DFT results

At the PBEsol level, Ag₂SSe₂Sn in Cmc2₁, orthorhombic (+3.38% shear strain between [010] and [100]) shows a computed energy band gap of 0.0 eV.

According to LDA, TaMo6 in Fmmm has a computed energy band gap of 0.0 eV.

At the HSE06+D3(BJ) level, C₈H₆Br₄ in P1̄, triclinic shows a computed energy band gap of 3.9 eV.

At the r²SCAN-L level, Pb3CdSe4 in P4/mmm (-1% biaxial strain in the (100) plane) (remark: doubtful: the gap is so narrow that the bands may be crossed or inverted) shows a computed energy band gap of 0.1 eV.

At the HSE06+D3 level, C₄H₁₀N₄O₂ in P1̄, triclinic (at 2 GPa) (remark: doubtful: the cell may not be fully relaxed) shows a computed energy band gap of 6.3 eV.

According to GAM, HgMg3S4 in R3m has a computed energy band gap of 1.6 eV.

At the HSE06 level, Ni2In3 in P-3m1 (+2.4% uniaxial strain along [0001]) shows a computed energy band gap of 0.0 eV.

At the HSE06 level, Au₂P₄Pb₃Zn₂ in P3̄m1, trigonal (+2.4% shear strain between [11-20] and [0001]) shows a computed energy band gap of 0.0 eV.

According to r²SCAN, CrPt₉Ti₂ in P4/mmm, tetragonal (-3% biaxial strain in the (110) plane, other dimensions held) has a computed energy band gap of 0.0 eV.

At the PBEsol+DMFT level, Al₂Fe₉Ga in C2/m, monoclinic (C2/m order) shows a computed energy band gap of 0.0 eV.

At the r²SCAN level, In₆MoO₁₂ in R3̄, rhombohedral shows a computed energy band gap of 2.7 eV.

According to HLE17, AgRu2Al3In in Amm2 (+3.6% biaxial strain in the (001) plane) has a computed energy band gap of 0.0 eV.

According to r²SCANh, InGaZnO4 in R3m has a computed energy band gap of 2.6 eV. In the lab, InGaZnO4 (R-3m) shows a band gap of 3.5 eV (single crystal).

At the WC level, Ga₈P₇Sb in I4̄2m, tetragonal (-1.6% biaxial strain in the (001) plane) shows a computed energy band gap of 1.0 eV.

According to GW (G₀W₀@r²SCAN), Hf3GeO8 in Cmmm has a computed energy band gap of 2.8 eV.

At the DD-r²SCANH level, Al₆GaP₈Sc in P3m1, trigonal shows a computed energy band gap of 2.0 eV.